Computed values

At the r2SCAN+rVV10 level, the band of the bend of OH bonded to Hf and Si (mixed with the O-C stretch of CH3 bonded to O; one mode per cell) at the reacting site after the step O-Hf(OMe)3* + H2S → O-Hf(OMe)2(SH)* + MeOH (earlier: Hf(OMe)4 monomer binds at O-H and loses OMe as MeOH) on α-cristobalite SiO2(101) with a single-silanol density of 4.9 nm⁻² (supercell cross-section 1.6 nm²) (remark: the product may have lower forms) shows a portion of the band attributable to the stated motion of 61 %.

At the DFT-r2SCAN level, vanadium metal (V) [Im-3m] (stretched along [111], otherwise unconstrained) shows a lateral strain normal to both the tensile axis and [1-10] at 22.5% elongation of -6.9 % and a lateral strain normal to both the tensile axis and [1-10] at 25% elongation of -7.3 %.